Simulation summary

short-circuited capacitor of tetragonal P4mm BaTiO3(001) with VN(001) electrodes, 16 cation planes thick, ending in TiO2 below and BaO above, rock-salt VN strained to fit the film, abrupt single-domain model, polarized away from the top interface, planes counted from the interface that the polarization points away from by r2SCAN+rVV10 (remark: not checked against measurements) -> mean cation Bader charge in cation plane 13 1.56 e, mean cation Bader charge in cation plane 14 2.28 e, mean cation Bader charge in cation plane 15 1.57 e, mean cation Bader charge in cation plane 16 2.05 e
freestanding HfO2 membrane with (001) faces and 6 cation layers, derived from the monoclinic P21/c polymorph, 2×1 cell, bare, 2 Sc_Hf + 1 V_O per 53 Å² cell, dopants in the second cation layer by one-shot HSE06 on r2SCAN+rVV10 orbitals and geometries (remark: the same calculation in r2SCAN+rVV10 missed its lab check) -> segregation energy from the film's middle (negative if favorable) -0.105 eV per Sc